Calculated properties

Within optB86b-vdW, trigonal Al2 Ga1 In3 S15 Zn6 (space group P31m, trigonal) is found to have a volumetric mass density of 4.03 g cm⁻³ and a formation energy ΔEcp relative to the most competing phases of 68 meV/atom.
Within r²SCAN+rVV10, tetragonal Bi2 O5 S1 (space group I41/a, tetragonal) is found to have a volumetric mass density of 6.40 g cm⁻³, a formation energy ΔEcp relative to the most competing phases of 328 meV/atom, a cohesive energy per atom of 3.96 eV/atom and a density of states at the Fermi level of 0.20 per eV per atom.
monoclinic La6 O10 (space group C2/m, monoclinic) was studied in DFT (r2SCAN), where its volumetric mass density equals 6.48 g cm⁻³, its formation energy ΔEcp relative to the most competing phases equals 22 meV/atom and its cohesive energy per atom equals 6.71 eV/atom.
orthorhombic Ga1 Hf1 O6 Sb1 (space group Pna21, orthorhombic) (without spin polarization) was studied in r²SCAN+rVV10, where its volumetric mass density equals 8.02 g cm⁻³ and its cohesive energy per atom equals 5.80 eV/atom.
Within r²SCAN+rVV10, WCu3As4 (space group P-6m2) is found to have a volumetric mass density of 8.65 g cm⁻³, a formation energy ΔEcp relative to the most competing phases of 111 meV/atom, a cohesive energy per atom of 4.05 eV/atom and a density of states at the Fermi level of 0.35 per eV per atom.
Within DFT (r2SCAN), orthorhombic Ca2 O5 Sc2 (space group Pbam, orthorhombic) is found to have a volumetric mass density of 3.71 g cm⁻³, a formation energy ΔEcp relative to the most competing phases of 36 meV/atom and a cohesive energy per atom of 6.49 eV/atom.
Within DFT (r2SCAN), La2Er2Mg2InAl (space group P-4m2) is found to have a volumetric mass density of 6.09 g cm⁻³, a formation energy ΔEcp relative to the most competing phases of 30 meV/atom and a density of states at the Fermi level of 0.64 per eV per atom.
Within DFT (r2SCAN), orthorhombic O5 Ti1 Zn3 (space group Pca21, orthorhombic) is found to have a volumetric mass density of 5.34 g cm⁻³, a formation energy ΔEcp relative to the most competing phases of 72 meV/atom and a cohesive energy per atom of 4.72 eV/atom.
orthorhombic Be2 N3 P1 (space group Cmc21, orthorhombic) was studied in DFT (r2SCAN), where its volumetric mass density equals 3.23 g cm⁻³, its formation energy ΔEcp relative to the most competing phases equals -164 meV/atom and its cohesive energy per atom equals 5.39 eV/atom.
triclinic Fe4 S2 Se3 Sn1 (space group P1, triclinic) was studied in r²SCAN+rVV10, where its volumetric mass density equals 4.81 g cm⁻³, its formation energy ΔEcp relative to the most competing phases equals 22 meV/atom and its cohesive energy per atom equals 4.18 eV/atom.
Within r²SCAN+rVV10, rhombohedral Al1 Cd1 Sb1 Te1 (space group R3m, rhombohedral) is found to have a volumetric mass density of 5.11 g cm⁻³, a formation energy ΔEcp relative to the most competing phases of 15 meV/atom and a cohesive energy per atom of 2.96 eV/atom.
hexagonal Ba1 Ga5 Ti3 (space group P6/mmm, hexagonal) was studied in DFT (r2SCAN), where its volumetric mass density equals 5.56 g cm⁻³, its formation energy ΔEcp relative to the most competing phases equals 169 meV/atom, its cohesive energy per atom equals 3.74 eV/atom and its density of states at the Fermi level equals 0.44 per eV per atom.
Within r²SCAN+U, majindeite (Mg2Mo3O8) is found to have a volumetric mass density of 5.41 g cm⁻³ and a formation energy ΔEcp relative to the most competing phases of 68 meV/atom.
Mg2O(CN2) (space group P-4m2) was studied in r²SCAN+rVV10, where its volumetric mass density equals 2.25 g cm⁻³ and its cohesive energy per atom equals 5.34 eV/atom.
Within r²SCAN+rVV10, beta1-NiZn (space group P4/mmm) is found to have a volumetric mass density of 9.02 g cm⁻³, a cohesive energy per atom of 3.56 eV/atom and a density of states at the Fermi level of 0.27 per eV per atom.
triclinic Al1 Fe2 O6 V1 (space group P1, triclinic) was studied in r²SCAN+U, where its volumetric mass density equals 4.82 g cm⁻³ and its formation energy ΔEcp relative to the most competing phases equals 44 meV/atom.